{"compound": "triclinic BaAl₂(P₂O₇)₂", "space_group": "P1̄", "system": "nitrogen incorporated on the oxygen sublattice (N(O)), site 2i at 0.32 0.37 0.24", "method": "r²SCAN with HSE06 band edges", "charge-state transition level (2+/1+) referenced to the VBM [eV]": 0.52, "charge-state transition level (2+/1+) under the CBM [eV]": 6.96, "charge-state transition level (1+/0) referenced to the VBM [eV]": 0.89, "charge-state transition level (1+/0) under the CBM [eV]": 6.59, "charge-state transition level (0/1−) referenced to the VBM [eV]": 3.23, "charge-state transition level (0/1−) under the CBM [eV]": 4.25}
{"compound": "CuAu-ordered GaAs₀.₅P₀.₅", "system": "carbon incorporated on the arsenic sublattice (C(As))", "method": "r²SCAN with HSE06 band edges", "charge-state transition level (0/1−) referenced to the VBM [eV]": 0.03, "charge-state transition level (0/1−) under the CBM [eV]": 1.86}